Relaxed structures from a DFT study of interstitial O near the interface of HfO2 on Si(001)

They can include metastable forms and reference structures, such as a clean host or a free molecule. Learned potentials proposed many of the starting structures, and made any amorphous part.

A periodic cell (H4Hf39O91Si104, charge -2), relaxed in r2SCAN:
238
Lattice="10.8885 0 0 0 10.8885 0 -0.3885 -0.5417 31.6355" pbc="T T T"
O 6.485 9.553 0.094
O 1.378 9.372 0.175
O 1.182 4.132 0.345
Si 7.664 8.399 0.435
Si 0.173 10.472 0.372
Si 5.384 10.721 0.496
Si 2.394 3.05 0.567
Si 10.874 5.202 0.649
Si 2.432 8.234 0.695
Si 7.494 3.203 0.775
Si 5.906 5.025 0.756
Si 1.225 1.306 1.697
Si 9.359 9.493 1.719
Si 6.571 1.363 1.875
Si 4.001 4.127 1.892
Si 3.939 9.514 1.925
Si 9.323 4.063 1.972
Si 1.159 6.764 1.963
Si 6.739 6.82 1.977
Si 8.046 0 3.13
Si 2.55 0.026 3.199
Si 10.741 2.617 3.165
Si 10.656 8.165 3.215
Si 5.237 2.696 3.281
Si 2.613 5.454 3.257
Si 5.298 8.144 3.269
Si 8.081 5.491 3.356
Si 1.218 4.034 4.53
Si 1.169 9.533 4.545
Si 6.688 9.541 4.546
Si 3.89 1.343 4.623
Si 9.37 1.323 4.564
Si 6.64 4.079 4.599
Si 3.919 6.812 4.636
Si 9.418 6.829 4.686
Si 5.303 -0.017 5.922
Si 10.708 -0.024 5.941
Si 8.013 2.7 5.925
Si 10.786 5.41 5.941
Si 2.53 8.176 5.936
Si 2.541 2.712 5.957
Si 5.276 5.43 5.968
Si 8.004 8.188 5.96
Si 1.176 1.348 7.292
Si 6.647 1.344 7.303
Si 3.909 4.068 7.325
Si 9.382 4.066 7.272
Si 1.217 6.784 7.324
Si 6.643 6.812 7.295
Si 3.923 9.518 7.274
Si 9.359 9.521 7.332
Si 2.558 -0.011 8.618
Si 8.021 5.441 8.613
Si 5.261 8.15 8.645
Si 7.992 -0.014 8.687
Si 5.28 2.698 8.666
Si 10.719 2.712 8.65
Si 2.565 5.429 8.699
Si 10.715 8.139 8.669
Si 3.887 1.332 10.009
Si 9.367 1.364 10.016
Si 1.181 4.054 10.04
Si 6.663 4.097 9.973
Si 3.94 6.792 10.04
Si 9.353 6.767 10.026
Si 1.217 9.514 9.985
Si 6.601 9.501 10.027
Si -0.13 -0.001 11.334
Si 8.015 2.761 11.34
Si 5.22 -0.029 11.379
Si 2.541 2.683 11.395
Si 5.308 5.409 11.374
Si 10.716 5.418 11.404
Si 7.941 8.096 11.364
Si 2.558 8.161 11.361
Si 6.576 1.437 12.614
Si 9.353 9.502 12.582
Si 3.935 4.045 12.717
Si 1.232 6.782 12.718
Si 1.19 1.328 12.79
Si 9.355 4.068 12.788
Si 6.618 6.736 12.808
Si 3.873 9.492 12.784
Si 7.978 0.052 13.794
Si 10.678 8.151 13.959
Si 5.266 2.703 14.119
Si 2.636 5.425 14.08
Si 5.205 8.09 14.135
Si 2.532 -0.03 14.188
Si -0.138 2.731 14.153
Si 7.988 5.374 14.203
Si 6.671 9.6 15.131
Si 9.23 1.325 15.285
Si 9.453 6.769 15.412
Si 1.106 9.421 15.43
Si 3.955 1.312 15.54
Si 1.296 4.1 15.486
Si 6.583 4.027 15.597
Si 3.906 6.73 15.629
Si 8.08 8.338 16.427
Si 10.301 10.599 16.545
Si 5.54 -0.008 16.725
Si 0.32 5.855 16.715
Si 1.963 7.613 16.653
Si 7.677 2.299 16.777
Si 2.878 2.956 16.857
Si 5.117 5.202 17.087
O 9.151 9.483 17.161
O 6.633 1.109 17.291
O 6.933 7.648 17.296
O 3.996 4.017 17.508
O 4.973 9.892 17.9
O 10.538 0.437 17.989
H 8.377 2.837 17.968
H 2.142 8.04 18.055
O 2.284 2.301 18.214
O -0.025 5.38 18.208
O 5.705 5.746 18.5
Hf 5.948 7.984 19.048
Hf 9.185 10.241 19.287
O 7.683 8.981 19.373
Hf 0.97 1.393 19.459
O 3.887 7.889 19.503
O 1.636 10.288 19.468
O 10.519 2.807 19.747
Hf 3.648 10.001 19.657
O 8.549 6.108 19.799
O 8.046 0.894 19.885
O 4.321 1.053 19.859
O 5.955 2.998 20.041
Hf 10.081 4.818 19.967
Hf 3.909 3.155 20.222
O 10.069 8.733 20.231
O 2.446 4.543 20.453
Hf 6.825 4.929 20.454
O 5.458 9.706 20.576
O 10.448 0.355 20.742
O 8.491 3.743 20.694
O 6.508 7.102 20.73
Hf 6.212 0.87 20.779
O 2.07 1.95 21.03
O 4.781 5.07 20.997
Hf 3.255 6.616 21.079
Hf 8.366 7.86 21.175
Hf 9.197 1.974 21.424
O 1.436 7.601 21.427
Hf 0.817 9.544 21.42
O 0.311 5.205 21.531
O 2.922 10.006 21.552
O 7.564 9.873 21.873
O 7.288 1.898 22.223
O 3.982 2.903 22.218
Hf 1.672 3.789 22.337
O 4.381 7.662 22.28
O 9.071 6.316 22.368
O 6.866 4.889 22.471
O 5.187 0.461 22.596
O -0.213 2.766 22.564
Hf 3.128 0.744 22.768
O 2.947 5.548 22.842
O 10.082 8.709 22.753
Hf 5.639 9.086 22.78
Hf 0.112 6.721 22.951
O 1.076 -0.236 23.127
Hf 4.915 4.605 23.131
O 7.37 7.942 23.245
O 9.242 0.717 23.397
O 2.032 2.178 23.673
Hf 8.568 9.737 23.718
O 0.823 5.013 24.028
Hf 7.807 5.957 24.012
Hf 0.226 1.374 24.111
Hf 6.658 1.507 24.118
O 1.485 7.722 24.129
O 5.829 3.281 24.389
O 3.342 10.411 24.386
O 6.599 10.355 24.391
O 5.738 5.963 24.457
O 3.477 4.198 24.715
O 9.878 6.615 24.809
O 4.965 8.503 24.838
Hf 2.558 6.076 24.993
O 8.509 4.348 25.224
Hf 1.755 9.349 25.387
O 4.961 1.341 25.508
O 0.271 2.793 25.542
Hf 10.513 4.744 25.741
O 8.785 9.574 25.698
O 0.846 0.329 25.784
O 7.847 1.468 25.788
O 7.596 6.956 25.851
Hf 4.83 10.276 25.918
Hf 4.35 3.18 26.098
Hf 5.62 7.115 26.13
O 2.625 7.707 26.291
O 1.412 5.463 26.542
O 4.039 5.87 26.541
Hf 9.344 7.724 26.569
O 0.224 8.741 26.745
Hf 7.837 3.231 26.934
O 3.097 9.926 26.872
O 5.94 3.974 27.012
O 6.271 9.211 27.08
Hf 8.029 -0.187 27.385
Hf 0.554 1.77 27.356
O 2.703 2.741 27.35
O 9.832 3.339 27.371
O 9.897 5.954 27.476
O 9.892 0.447 27.81
Hf 2.468 6.607 28.029
O 4.679 0.38 28.055
O 6.195 6.691 28.146
O 7.277 1.659 28.165
O 8.89 8.847 28.233
O 1.449 0.231 28.645
Hf 0.007 9.665 28.651
O 7.875 4.313 28.769
O 1.746 8.466 28.934
Hf 3.203 10.016 28.859
Hf 10.199 4.612 28.995
Hf 5.89 4.845 28.963
O 3.736 5.296 28.963
O 0.628 2.958 29.065
Hf 2.619 3.594 29.186
O 1.239 5.37 29.151
O 4.454 8.484 29.224
Hf 6.434 8.454 29.154
O 7.046 -0.502 29.298
O 4.886 2.974 29.28
Hf 5.773 1.177 29.401
O 10.209 10.188 30.501
O 7.554 7.412 30.557
O 4.47 -0.027 30.733
O 2.712 2.344 30.774
O 5.606 5.096 30.913
O 9.807 5.097 30.903
H 7.427 2.327 30.966
H 2.715 7.015 31.193

A periodic cell (H4Hf39O91Si104, charge -2), relaxed in r2SCAN:
238
Lattice="10.8885 0 0 0 10.8885 0 -0.3885 -0.5417 31.6355" pbc="T T T"
O 6.504 9.568 0.023
O 1.262 4.244 0.119
O 1.364 9.436 0.177
Si 7.686 8.427 0.427
Si 0.156 10.525 0.428
Si 5.394 10.757 0.374
Si 10.819 5.176 0.545
Si 2.381 3.052 0.574
Si 5.906 5.098 0.611
Si 7.553 3.285 0.667
Si 2.417 8.283 0.678
Si 1.194 1.362 1.741
Si 9.349 9.528 1.741
Si 6.585 1.433 1.755
Si 4.027 4.173 1.816
Si 1.113 6.774 1.869
Si 6.741 6.835 1.933
Si 3.959 9.568 1.861
Si 9.341 4.069 1.978
Si 8.02 0.067 3.09
Si 2.576 0.064 3.176
Si 5.257 2.732 3.208
Si 10.732 2.658 3.211
Si 2.6 5.487 3.178
Si 5.306 8.184 3.218
Si 10.663 8.179 3.192
Si 8.102 5.535 3.325
Si 1.237 4.083 4.519
Si 1.184 9.559 4.512
Si 6.686 9.585 4.512
Si 9.351 1.346 4.565
Si 3.917 1.393 4.586
Si 6.651 4.112 4.553
Si 3.913 6.848 4.574
Si 9.421 6.867 4.675
Si 5.312 0.025 5.9
Si 10.717 -0.001 5.918
Si 8.009 2.74 5.914
Si 2.565 2.753 5.934
Si 5.278 5.467 5.919
Si 10.796 5.453 5.931
Si 2.543 8.207 5.909
Si 8.01 8.237 5.937
Si 1.19 1.383 7.264
Si 6.653 1.38 7.294
Si 3.928 4.108 7.306
Si 9.391 4.102 7.258
Si 1.23 6.825 7.312
Si 6.646 6.849 7.263
Si 3.933 9.554 7.253
Si 9.371 9.554 7.322
Si 2.57 0.027 8.603
Si 10.735 2.747 8.634
Si 8.028 5.482 8.596
Si 5.275 8.188 8.629
Si 8.007 0.024 8.677
Si 5.291 2.738 8.659
Si 2.581 5.466 8.686
Si 10.729 8.175 8.664
Si 3.9 1.369 10.004
Si 9.384 1.401 10.008
Si 1.196 4.09 10.03
Si 6.678 4.135 9.968
Si 3.957 6.829 10.031
Si 9.365 6.802 10.019
Si 6.618 9.536 10.019
Si 1.233 9.554 9.979
Si -0.114 0.038 11.334
Si 8.035 2.799 11.337
Si 5.241 0.01 11.377
Si 2.556 2.721 11.394
Si 5.325 5.447 11.373
Si 10.731 5.453 11.402
Si 7.959 8.133 11.364
Si 2.578 8.2 11.357
Si 6.603 1.473 12.62
Si 9.373 9.539 12.587
Si 3.953 4.082 12.72
Si 1.252 6.822 12.717
Si 1.204 1.367 12.794
Si 9.371 4.104 12.794
Si 6.638 6.771 12.814
Si 3.897 9.527 12.786
Si 8.005 0.088 13.809
Si 10.701 8.189 13.967
Si 5.292 2.743 14.125
Si 2.656 5.467 14.085
Si 5.231 8.126 14.146
Si 2.554 0.007 14.188
Si -0.124 2.769 14.166
Si 8.005 5.409 14.219
Si 6.704 9.631 15.15
Si 9.251 1.359 15.314
Si 9.479 6.806 15.424
Si 1.132 9.461 15.439
Si 3.979 1.347 15.539
Si 1.315 4.143 15.492
Si 6.598 4.063 15.626
Si 3.933 6.762 15.643
Si 8.116 8.376 16.454
Si 10.34 -0.246 16.579
Si 5.552 0.016 16.733
Si 0.345 5.896 16.737
Si 1.994 7.655 16.665
Si 7.685 2.324 16.802
Si 2.895 2.988 16.852
Si 5.127 5.232 17.131
O 9.2 9.511 17.196
O 6.636 1.136 17.321
O 6.969 7.679 17.325
O 3.996 4.051 17.521
O 4.984 9.899 17.899
O 10.598 0.455 18.035
H 8.388 2.863 17.99
H 2.196 8.084 18.067
O 2.246 2.292 18.158
O -0.012 5.435 18.238
O 5.701 5.785 18.557
Hf 5.999 8.011 19.082
Hf 9.284 10.228 19.335
O 7.784 8.962 19.393
Hf 1.036 1.442 19.502
O 1.68 10.313 19.514
O 3.918 7.89 19.596
Hf 3.687 10.016 19.674
O 8.128 0.903 19.849
O 4.386 1.08 19.825
O 10.599 2.875 19.806
O 8.556 6.15 19.838
O 6.02 3.057 19.982
Hf 10.105 4.892 20.004
O 10.169 8.745 20.346
Hf 4.022 3.164 20.374
O 2.538 4.56 20.54
Hf 6.846 4.962 20.52
O 5.553 9.703 20.514
Hf 6.27 0.866 20.69
O 8.525 3.8 20.728
O 10.523 0.401 20.786
O 6.539 7.155 20.802
O 2.198 2.026 21.058
O 4.845 5.048 21.154
Hf 3.357 6.619 21.191
Hf 8.418 7.89 21.221
Hf 9.212 2.003 21.41
O 0.374 5.368 21.528
Hf 0.919 9.611 21.493
O 3 10.111 21.573
O 1.574 7.685 21.652
O 7.712 9.879 21.87
O 7.268 1.929 22.124
O 4.312 2.759 22.346
Hf 1.62 3.876 22.305
O 9.162 6.384 22.416
O 4.434 7.672 22.356
O 5.279 0.345 22.509
O -0.222 2.879 22.55
O 6.897 4.938 22.564
Hf 5.75 9.08 22.757
Hf 3.244 0.789 22.881
O 10.242 8.815 22.922
O 3.068 5.417 22.994
Hf 0.174 6.823 23.073
O 1.188 -0.109 23.186
O 9.263 0.837 23.307
O 7.472 7.999 23.28
Hf 5.04 4.489 23.373
O 2.094 2.324 23.625
Hf 8.67 9.85 23.775
Hf 6.577 1.465 23.973
Hf 7.84 6.042 24.049
Hf 0.249 1.518 24.074
O 0.83 5.048 24.057
O 3.338 10.205 24.296
O 6.636 10.324 24.362
O 1.614 7.742 24.466
O 6.216 3.295 24.639
O 5.707 5.93 24.625
O 9.892 6.652 24.848
O 5.068 8.484 24.773
O 4.756 1.247 25.022
Hf 2.571 5.968 25.028
O 3.584 4.132 25.106
O 8.51 4.396 25.075
Hf 1.598 9.717 25.371
O 0.026 0.134 25.539
O 0.342 2.838 25.591
O 7.733 1.337 25.686
O 8.708 9.478 25.741
Hf 10.395 4.7 25.782
Hf 4.777 10.205 25.775
O 7.608 6.95 25.925
O 2.242 0.971 26.078
Hf 5.641 7.209 26.216
Hf 3.699 2.53 26.258
Hf 7.428 3.169 26.591
O 1.315 5.608 26.568
O 3.625 6.684 26.614
Hf 9.392 7.723 26.585
O 0.334 8.668 26.821
O 3.131 9.379 26.776
O 9.44 3.3 27.146
O 6.165 9.143 27.085
O 5.337 3.393 27.238
Hf 0.582 1.582 27.268
Hf 8.031 -0.212 27.37
O 9.756 5.884 27.455
O 2.34 2.82 27.747
O 4.458 0.513 27.782
O 9.859 0.34 27.906
O 7.252 1.609 28.027
Hf 2.191 6.526 28.192
O 6.005 6.596 28.182
O 8.888 8.779 28.274
O 7.551 4.313 28.515
O 1.431 0.093 28.584
Hf 3.192 9.891 28.728
Hf -0.074 9.603 28.768
Hf 9.603 4.458 28.868
O 3.406 5.094 28.943
O 0.114 2.882 29.002
Hf 5.551 4.654 28.959
O 1.711 8.396 29.029
Hf 5.713 1.137 29.207
O 0.848 5.41 29.222
Hf 6.405 8.364 29.186
O 6.958 10.348 29.218
O 4.449 8.491 29.333
Hf 1.911 3.663 29.474
O 5.35 2.886 29.951
O 4.471 -0.037 30.593
O 7.622 7.425 30.561
O 10.16 10.251 30.567
O 2.574 2.22 30.739
O 5.422 5.351 30.849
O 9.563 4.906 30.861
H 7.726 2.357 30.972
H 2.689 7.068 31.164

A periodic cell (H4Hf39O91Si104), relaxed in r2SCAN:
238
Lattice="10.8885 0 0 0 10.8885 0 -0.3885 -0.5417 31.6355" pbc="T T T"
O 1.329 9.343 0.157
O 1.228 4.18 0.278
Si 7.631 8.36 0.379
Si 0.149 10.463 0.406
Si 5.366 10.701 0.433
Si 2.392 3.052 0.603
Si 7.442 3.179 0.729
Si 5.81 4.969 0.716
Si 10.876 5.192 0.668
Si 2.392 8.215 0.687
Si 1.21 1.297 1.701
Si 9.321 9.456 1.695
Si 6.54 1.332 1.843
Si 9.306 4.014 1.925
Si 6.691 6.779 1.897
Si 3.927 9.496 1.879
Si 3.977 4.097 1.952
Si 1.146 6.747 1.982
Si 8.015 -0.028 3.108
Si 2.55 0.007 3.181
Si 10.714 2.593 3.161
Si 5.281 8.117 3.227
Si 10.629 8.147 3.209
Si 5.228 2.649 3.293
Si 2.589 5.441 3.285
Si 8.053 5.461 3.293
Si 1.19 4.01 4.535
Si 1.158 9.517 4.527
Si 6.666 9.509 4.525
Si 3.877 1.308 4.63
Si 9.349 1.29 4.551
Si 6.635 4.056 4.579
Si 3.916 6.802 4.631
Si 9.383 6.795 4.655
Si 5.293 -0.049 5.919
Si 10.702 -0.043 5.929
Si 8.006 2.681 5.913
Si 10.759 5.393 5.931
Si 2.521 8.164 5.925
Si 7.989 8.163 5.943
Si 2.528 2.689 5.954
Si 5.275 5.411 5.954
Si 1.166 1.327 7.29
Si 6.641 1.323 7.291
Si 3.905 4.05 7.312
Si 9.372 4.045 7.27
Si 1.206 6.768 7.308
Si 6.637 6.791 7.29
Si 3.913 9.497 7.276
Si 9.354 9.497 7.316
Si 2.555 -0.026 8.62
Si 10.717 2.698 8.648
Si 8.018 5.424 8.612
Si 5.259 8.131 8.643
Si 7.993 -0.031 8.674
Si 5.278 2.683 8.658
Si 2.562 5.416 8.685
Si 10.715 8.125 8.662
Si 3.889 1.32 10.007
Si 9.367 1.348 10.012
Si 1.184 4.042 10.033
Si 6.663 4.08 9.973
Si 3.94 6.774 10.036
Si 9.358 6.752 10.021
Si 1.217 9.499 9.986
Si 6.605 9.487 10.018
Si -0.126 -0.009 11.335
Si 8.023 2.749 11.341
Si 5.232 -0.037 11.374
Si 2.547 2.676 11.392
Si 5.312 5.396 11.375
Si 10.726 5.408 11.401
Si 2.568 8.15 11.363
Si 7.95 8.087 11.357
Si 6.587 1.425 12.62
Si 9.358 9.494 12.583
Si 3.943 4.031 12.72
Si 1.246 6.769 12.72
Si 1.197 1.324 12.79
Si 9.37 4.059 12.789
Si 6.631 6.728 12.803
Si 3.89 9.485 12.783
Si 7.992 0.046 13.806
Si 10.695 8.149 13.951
Si 5.278 2.693 14.125
Si 2.653 5.414 14.088
Si 5.229 8.087 14.135
Si 2.551 -0.029 14.183
Si -0.123 2.727 14.165
Si 8.004 5.37 14.2
Si 6.689 9.596 15.152
Si 9.243 1.322 15.3
Si 9.477 6.767 15.405
Si 1.13 9.422 15.418
Si 1.319 4.091 15.509
Si 3.969 1.303 15.557
Si 6.603 4.02 15.597
Si 3.931 6.728 15.626
Si 8.128 8.348 16.428
Si 10.344 -0.282 16.547
Si 1.997 7.626 16.649
Si 5.553 -0.014 16.749
Si 0.355 5.874 16.703
Si 7.684 2.292 16.787
Si 2.921 2.964 16.881
Si 5.149 5.207 17.082
O 9.2 9.487 17.192
O 6.634 1.11 17.326
O 6.996 7.664 17.331
O 4.034 4.028 17.551
O 10.614 0.431 18.008
H 8.386 2.841 17.973
O 5 9.894 17.965
H 2.178 8.056 18.055
O 0.012 5.431 18.218
O 2.371 2.319 18.278
O 5.747 5.765 18.503
Hf 5.972 8.022 19.022
Hf 9.251 10.232 19.293
O 7.718 9.012 19.402
Hf 1.014 1.401 19.454
O 3.899 7.881 19.587
O 1.673 10.291 19.553
Hf 3.672 9.998 19.715
O 8.11 0.901 19.837
O 10.613 2.859 19.778
O 8.604 6.178 19.83
O 4.343 1.052 19.937
O 5.98 3.019 20.002
Hf 10.137 4.882 19.955
Hf 3.954 3.167 20.204
O 10.118 8.753 20.317
Hf 6.848 4.974 20.369
O 2.495 4.57 20.49
O 8.517 3.785 20.579
O 5.483 9.71 20.624
Hf 6.279 0.868 20.746
O 6.525 7.138 20.706
O 10.498 0.392 20.784
O 2.113 1.983 21.046
O 4.832 5.071 21.014
Hf 3.334 6.614 21.144
Hf 8.38 7.861 21.163
Hf 9.228 2.035 21.342
O 0.359 5.297 21.538
Hf 0.854 9.594 21.5
O 1.533 7.663 21.6
O 2.955 10.084 21.652
O 7.602 9.946 21.896
O 7.342 1.938 22.111
O 4.07 2.9 22.242
Hf 1.66 3.819 22.28
O 4.442 7.643 22.33
O 6.969 5.039 22.402
O 9.161 6.389 22.407
O 5.276 0.493 22.634
O -0.246 2.839 22.566
Hf 3.231 0.894 22.731
Hf 5.688 9.125 22.763
O 10.181 8.763 22.864
O 3.054 5.383 22.98
Hf 0.166 6.78 23.008
Hf 5.13 4.562 23.131
O 7.418 7.993 23.228
O 1.048 -0.265 23.302
O 9.184 0.797 23.438
O 2 2.233 23.616
Hf 8.616 9.762 23.725
Hf 6.847 1.509 24.037
Hf 7.869 6.036 24.021
Hf 0.2 1.489 24.111
O 0.818 5.059 24.055
O 6.209 3.302 24.206
O 1.66 7.714 24.372
O 3.318 -0.202 24.486
O 5.8 6.033 24.468
O 6.638 10.377 24.469
O 4.938 8.621 24.747
O 9.922 6.678 24.839
Hf 2.585 5.972 24.975
O 8.549 4.444 25.231
O 4.163 4.473 25.166
Hf 1.668 9.597 25.271
O 2.861 3.816 25.411
O 5.103 1.481 25.601
O 0.283 2.871 25.577
O 8.858 9.633 25.709
O 0.747 0.424 25.824
O 7.985 1.507 25.783
Hf 10.498 4.808 25.789
O 7.644 7.094 25.837
Hf 4.824 10.355 25.86
Hf 5.657 7.284 26.074
O 3.639 6.844 26.496
O 1.327 5.767 26.573
Hf 9.413 7.78 26.571
Hf 4.285 2.942 26.664
O 0.346 8.742 26.726
Hf 7.785 3.263 26.842
O 3.085 9.535 26.768
O 5.948 4.114 26.947
O 6.206 9.208 27.047
Hf 8.015 -0.145 27.327
Hf 0.449 1.824 27.418
O 9.76 3.392 27.363
O 9.831 6 27.527
O 2.431 2.583 27.607
O 4.51 0.384 27.927
O 9.82 0.474 27.893
O 7.144 1.686 28.067
Hf 2.317 6.646 28.13
O 6.083 6.715 28.092
O 8.89 8.887 28.221
O 1.418 0.196 28.597
O 3.623 5.186 28.623
Hf -0.067 9.696 28.712
O 4.774 2.924 28.832
O 7.82 4.327 28.789
Hf 3.131 9.942 28.771
Hf 5.851 4.879 28.892
Hf 9.993 4.643 29.047
O 1.658 8.456 28.988
O 6.938 -0.476 29.2
O 0.409 2.981 29.184
O 1.145 5.387 29.219
Hf 6.356 8.457 29.165
Hf 5.673 1.146 29.318
Hf 2.365 3.631 29.31
O 4.381 8.457 29.253
O 7.466 7.327 30.488
O 10.184 10.223 30.532
O 4.448 -0.034 30.657
O 2.759 2.372 30.808
O 5.302 4.888 30.804
H 7.272 2.288 30.888
O 9.755 5.14 30.956
H 2.655 6.989 31.17
O 6.091 9.006 31.595

A periodic cell (H4Hf39O91Si104), relaxed in r2SCAN:
238
Lattice="10.8885 0 0 0 10.8885 0 -0.3885 -0.5417 31.6355" pbc="T T T"
O 6.479 9.624 0.142
O 1.308 9.417 0.194
O 1.122 4.164 0.375
Si 7.621 8.439 0.439
Si 0.12 10.531 0.406
Si 5.347 10.772 0.487
Si 2.35 3.103 0.579
Si 7.44 3.245 0.745
Si 5.832 5.056 0.722
Si 10.812 5.237 0.653
Si 2.373 8.281 0.695
Si 1.185 1.356 1.719
Si 9.311 9.533 1.737
Si 6.519 1.421 1.873
Si 3.956 4.171 1.915
Si 3.893 9.562 1.909
Si 9.258 4.095 1.967
Si 1.105 6.806 1.961
Si 6.681 6.849 1.954
Si 7.99 0.052 3.129
Si 2.513 0.068 3.201
Si 10.688 2.665 3.166
Si 5.25 8.186 3.249
Si 10.612 8.209 3.22
Si 5.194 2.742 3.294
Si 2.556 5.503 3.26
Si 8.024 5.534 3.345
Si 1.174 4.07 4.527
Si 1.14 9.566 4.541
Si 6.646 9.575 4.533
Si 3.857 1.377 4.624
Si 9.333 1.356 4.561
Si 6.607 4.116 4.603
Si 3.888 6.85 4.624
Si 9.374 6.862 4.676
Si 5.269 0.019 5.921
Si 10.676 0.015 5.939
Si 7.982 2.739 5.927
Si 10.746 5.451 5.938
Si 2.498 8.216 5.934
Si 2.504 2.753 5.952
Si 5.241 5.474 5.967
Si 7.966 8.231 5.951
Si 1.156 1.376 7.281
Si 6.627 1.371 7.293
Si 3.886 4.096 7.311
Si 9.362 4.095 7.268
Si 1.195 6.812 7.31
Si 6.624 6.845 7.285
Si 3.904 9.545 7.267
Si 9.337 9.549 7.319
Si 2.538 0.024 8.616
Si 10.702 2.747 8.648
Si 8.001 5.477 8.611
Si 5.244 8.186 8.644
Si 7.972 0.02 8.685
Si 5.259 2.733 8.659
Si 2.544 5.462 8.694
Si 10.696 8.174 8.663
Si 3.881 1.359 9.996
Si 9.361 1.389 10.003
Si 1.176 4.078 10.03
Si 6.651 4.123 9.959
Si 3.932 6.816 10.024
Si 9.35 6.794 10.014
Si 1.206 9.54 9.97
Si 6.597 9.525 10.019
Si -0.137 0.029 11.333
Si 8.011 2.794 11.334
Si 5.215 0.002 11.38
Si 2.539 2.713 11.398
Si 5.302 5.441 11.371
Si 10.711 5.45 11.405
Si 7.939 8.128 11.369
Si 2.55 8.191 11.352
Si 6.584 1.461 12.599
Si 9.37 9.516 12.579
Si 3.943 4.071 12.704
Si 1.244 6.802 12.705
Si 1.192 1.35 12.778
Si 9.356 4.096 12.776
Si 6.626 6.759 12.799
Si 3.871 9.513 12.767
Si 7.999 0.083 13.81
Si 10.694 8.173 13.976
Si 5.289 2.74 14.12
Si -0.138 2.76 14.148
Si 2.652 5.461 14.088
Si 5.2 8.111 14.135
Si 2.533 -0.01 14.188
Si 7.989 5.402 14.216
Si 6.658 9.631 15.095
Si 9.244 1.367 15.293
Si 9.461 6.79 15.411
Si 1.121 9.444 15.441
Si 3.967 1.347 15.49
Si 1.291 4.139 15.453
Si 6.595 4.057 15.607
Si 3.923 6.756 15.642
Si 8.062 8.369 16.457
Si 10.306 -0.262 16.556
Si 5.549 0.023 16.723
Si 1.995 7.655 16.683
Si 7.694 2.336 16.8
Si 2.876 2.988 16.845
Si 0.345 5.893 16.756
Si 5.133 5.223 17.125
O 9.128 9.526 17.115
O 6.881 7.646 17.236
O 6.635 1.144 17.262
O 3.993 4.04 17.487
O 4.978 9.903 17.843
O 10.552 0.43 17.999
H 8.386 2.865 17.995
O 2.226 2.283 18.123
H 2.212 8.072 18.082
O 0.037 5.379 18.23
O 5.729 5.746 18.535
Hf 6.037 7.951 19.112
O 7.81 8.865 19.294
Hf 9.202 10.244 19.317
O 1.723 10.309 19.437
Hf 1 1.4 19.471
O 3.974 7.875 19.541
O 10.563 2.824 19.731
Hf 3.732 9.996 19.656
O 8.045 0.918 19.834
O 4.342 1.083 19.808
O 8.598 6.068 19.752
O 6.012 3.043 19.959
Hf 10.138 4.811 20.011
O 10.233 8.703 20.081
Hf 3.975 3.202 20.266
O 2.546 4.586 20.465
Hf 6.908 4.929 20.514
O 5.632 9.726 20.479
O 10.459 0.351 20.693
Hf 6.218 0.963 20.705
O 8.559 3.751 20.755
O 6.628 7.112 20.803
O 2.155 2.022 20.987
O 4.883 5.046 21.089
Hf 3.394 6.615 21.16
Hf 8.577 7.845 21.159
Hf 0.929 9.51 21.311
Hf 9.218 1.948 21.438
O 1.583 7.569 21.542
O 3.064 9.932 21.516
O 0.406 5.197 21.556
O 7.913 9.761 21.756
O 7.249 1.953 22.133
O 4.099 2.84 22.238
Hf 1.699 3.729 22.33
O 4.524 7.665 22.312
O 9.179 6.227 22.355
O 5.255 0.359 22.542
O -0.138 2.709 22.549
O 6.94 4.854 22.547
O 10.22 8.593 22.572
O 1.186 0.028 22.729
Hf 3.174 0.738 22.74
Hf 5.886 9.072 22.667
O 3.056 5.438 22.922
Hf 0.196 6.712 22.97
Hf 5.031 4.504 23.235
O 7.565 7.928 23.283
O 9.118 0.89 23.362
O 2.117 2.201 23.714
Hf 8.84 9.745 23.762
Hf 6.845 1.399 24.049
Hf 7.873 5.986 24.012
Hf 0.252 1.286 24.118
O 0.877 4.979 24.075
O 6.849 10.308 24.186
O 1.613 7.678 24.34
O 3.2 10.388 24.403
O 5.903 3.147 24.453
O 5.754 5.952 24.509
O -0.236 10.152 24.598
O 5.116 8.578 24.714
O 9.922 6.636 24.823
Hf 2.602 5.981 24.944
O 3.653 4.232 24.997
O 8.54 4.348 25.226
O 5.092 1.138 25.447
Hf 1.483 9.502 25.359
O 0.174 2.778 25.517
O 7.941 1.425 25.808
Hf 10.508 4.727 25.751
O 8.589 9.431 25.804
O 1.3 0.595 25.922
O 7.647 6.86 25.926
Hf 4.641 10.148 25.865
Hf 5.692 7.215 26.093
Hf 4.387 2.886 26.153
O 3.676 6.794 26.476
O 1.413 5.616 26.553
Hf 9.35 7.704 26.615
Hf 7.798 3.216 26.872
O 0.32 8.628 26.86
O 3.028 9.388 26.877
O 5.841 3.97 26.981
O 6.133 9.141 27.078
Hf 8.007 -0.209 27.346
Hf 0.559 1.785 27.356
O 2.653 2.73 27.362
O 9.776 3.311 27.394
O 9.91 5.913 27.515
O 9.896 0.395 27.756
O 4.454 0.355 27.947
O 7.136 1.649 28.087
Hf 2.32 6.639 28.114
O 6.093 6.668 28.12
O 8.898 8.829 28.289
O 1.432 0.18 28.684
O 7.813 4.295 28.741
O 3.69 5.298 28.716
Hf -0.066 9.671 28.735
Hf 3.119 9.908 28.829
Hf 5.844 4.821 28.921
Hf 10.132 4.575 29.009
O 0.61 2.969 29.086
O 1.652 8.418 29.073
Hf 6.348 8.422 29.148
O 4.799 2.953 29.203
Hf 2.59 3.604 29.17
O 1.221 5.357 29.219
O 6.933 10.368 29.223
Hf 5.632 1.125 29.286
O 4.404 8.466 29.386
O 10.134 10.278 30.55
O 7.473 7.415 30.568
O 4.441 0.01 30.72
O 2.699 2.414 30.807
H 7.371 2.346 30.945
O 5.414 5.084 30.86
O 9.736 5.112 30.907
H 2.656 7.051 31.201
